First-principles data

crystal  case  functional  remark  result
non-crystalline In-Zn oxide of metal composition In:Zn = 5:1  O atom (bonded to 3 In; 2.70 Å from the defect) at an O vacancy holding two H (charge 0; as two H on metals; the missing O was bonded to 3 In; nearest metals In at 1.8 Å, In at 2.2 Å, In at 2.3 Å, In at 3.1 Å and In at 3.3 Å)  LAK on r²SCAN geometries  such values missed their lab check; a learned potential made the glass; includes a lasting rearrangement of the glass  nuclear quadrupole coupling constant C_Q of ¹⁷O 4.45 MHz
amorphous phase of In-Ga-Zn-O with 2:3:1 cation stoichiometry  O atom (bonded to 2 In and 1 Ga; 3.01 Å from the defect) at interstitial H (charge -1; as a hydroxyl; nearest metals Ga at 2.5 Å, In at 2.7 Å, Ga at 2.9 Å, In at 2.9 Å and Ga at 3.1 Å)  r2SCAN  such values missed their lab check; a learned potential made the glass; metals trap two of the electrons, and in HSE06 such forms are almost never as stable as charge +1; the sign means little, as η is near 1  nuclear quadrupole coupling constant C_Q of ¹⁷O -4.24 MHz; asymmetry ηQ of the quadrupole coupling tensor 0.91
amorphous phase of In-Ga-Zn-O with 4:1:1 cation stoichiometry  O atom (bonded to 4 In; to 3 In without the defect; 3.18 Å from the defect) at an O vacancy (charge 0; the missing O was bonded to 4 In; nearest metals In at 1.9 Å, In at 2.2 Å, In at 2.3 Å, In at 2.7 Å and In at 3.9 Å)  r2SCAN  such values missed their lab check; a learned potential made the glass  nuclear quadrupole coupling constant C_Q of ¹⁷O 3.02 MHz; asymmetry ηQ of the quadrupole coupling tensor 0.54
amorphous In-Ga-Zn oxide (In:Ga:Zn = 1:3:2)  O atom (bonded to 1 In, 1 Ga and 2 Zn at 1.85 to 2.41 Å), defect-free, quenched sample 8  r2SCAN  such values missed their lab check; a learned potential made the glass  nuclear quadrupole coupling constant C_Q of ¹⁷O -2.15 MHz; asymmetry ηQ of the quadrupole coupling tensor 0.72
amorphous In-Zn oxide (In:Zn = 1:1)  O atom (bonded to 3 In and 1 Zn; 3.29 Å from the defect) at interstitial H (charge +1; as a hydroxyl; nearest metals Zn at 2.5 Å, Zn at 2.5 Å, In at 2.6 Å, Zn at 2.9 Å and Zn at 2.9 Å)  LAK on r²SCAN geometries  such values missed their lab check; a learned potential made the glass  nuclear quadrupole coupling constant C_Q of ¹⁷O 1.96 MHz
non-crystalline In-Ga oxide of metal composition In:Ga = 1:1  O atom (bonded to 2 Ga; 2.94 Å from the defect) at interstitial H (charge +1; as a hydroxyl; nearest metals In at 2.5 Å, In at 2.6 Å, In at 2.7 Å, Ga at 2.8 Å and Ga at 2.8 Å)  HSE06 on r²SCAN geometries  such values missed their lab check; a learned potential made the glass; includes a lasting rearrangement of the glass  nuclear quadrupole coupling constant C_Q of ¹⁷O -5.79 MHz
non-crystalline Ga-Zn oxide of metal composition Ga:Zn = 2:1  O atom (bonded to 2 Ga and 1 Zn at 1.82 to 1.92 Å), pristine structure from quench run 7  HSE06 on r²SCAN geometries  such values missed their lab check; a learned potential made the glass  nuclear quadrupole coupling constant C_Q of ¹⁷O 5.20 MHz
amorphous In-Ga-Zn oxide (In:Ga:Zn = 2:1:3)  O atom (bonded to 2 Ga and 1 Zn; 3.60 Å from the defect) at interstitial H (charge -1; as a hydroxyl; nearest metals Zn at 2.5 Å, Zn at 2.5 Å, In at 2.7 Å, Ga at 2.7 Å and Zn at 3.2 Å)  LAK on r²SCAN geometries  such values missed their lab check; a learned potential made the glass; it may ionize in a larger cell; metals trap two of the electrons, and in HSE06 such forms are almost never as stable as charge +1  nuclear quadrupole coupling constant C_Q of ¹⁷O 5.34 MHz